Simulation summary

Formula, System, Theory, Remark, Result
elementary step SiH2CH3* → CH3* + SiH2* on Si-terminated IrSi(011) (b < a < c setting), -, r2SCAN+rVV10//rev-vdW-DF2, not checked against measurements, energy of reaction with all species adsorbed separately -0.32 eV
the reaction CNH2* → NH2* + C* on Mo(111), -, RPBE//rev-vdW-DF2, not checked against measurements, energy of reaction with all species adsorbed separately -0.63 eV
reaction cyclo[CH(Si)CHCHCHCH]* → (Cp)* + Si* on Si-terminated MnP-type RhSi(011) (axes b < a < c), -, r2SCAN+rVV10//rev-vdW-DF2, not checked against measurements, energy of reaction with all species adsorbed separately -0.02 eV
TiN(111) with NH adsorbed at full coverage in the would-be N positions of the next layer, "reaction N-H* + RuO4 → N* and (RuO4·H)*, A = 0.93 nm² per cell", RPBE//r2SCAN+rVV10, not checked against measurements, ΔEr for forming the adsorbed products from the non-interacting reactants -1.63 eV
Ir(111) with a terrace Cl density of 3.9 per nm², "etch step *IrCl3 + *Cl → IrCl4(g) (the Ir is an adatom, and takes Cl from the terrace), surface area of 1.02 nm² per cell", r2SCAN+rVV10, not checked against measurements, "reaction energy to the adsorbed products, before desorption 0.32 eV; reaction energy to the adsorbed product in its lowest form found -0.22 eV"
amorphous TiO2 surface with an OH density of 4.1 nm⁻², "reaction O-H* + Ru(acac)3 → O-Ru(acac)2* + Hacac (Ru(acac)3 = tris(acetylacetonato)ruthenium), A = 1.46 nm² per cell", r2SCAN+rVV10, not checked against measurements; one patch of a glass that a learned potential made, "ΔEr for forming the adsorbed products from the non-interacting reactants -1.32 eV; E(separated products) − E(separated reactants) 0.54 eV; annealed-surface reaction energy, separated reactants to separated products -0.48 eV; gaseous product desorption energy 1.86 eV"
bare Ru(0001), "reaction [S]* + Ru(tmm)(CO)3 → [S]Ru(tmm)(CO)2* + CO (Ru(tmm)(CO)3 = tricarbonyl(trimethylenemethane)ruthenium) at a full inhibitor layer of benzenethiol (bound by PhSH → C6H5* + S* + ½ H2; 1.9 per nm²), 1.57 nm² cell", r2SCAN+rVV10, not checked against measurements, ΔEr for forming the adsorbed products from the non-interacting reactants 0.05 eV; E(separated products) − E(separated reactants) 0.22 eV
SrF2(111), "ligand transfer F* + Al(CH3)3 → CH3* + AlF(CH3)2, which hands CH3 to a top Sr atom (originally bonded to 7 F), surface area of 1.29 nm² per cell", RPBE//r2SCAN+rVV10, not checked against measurements; the ligand ends on another atom, energy of reaction between the separated reactants and the separated products 1.16 eV